Calculated properties

crystal  symmetry  case  theory  result
Ge2 Pt1 Zr1  #31  [010], [100] shear strain component = +3%  PBE  density of states within about 0.2 eV of the Fermi energy 0.409 states/eV per atom; strain energy E_s 2.951 meV atom⁻¹; shear component of the stress tensor 1.737 GPa
Cd1 Pb5 Te6  #12  -  GFN1-xTB (tight binding)  frequency of the lowest Γ-point optical mode (negative values denote imaginary frequencies) 31.79 cm⁻¹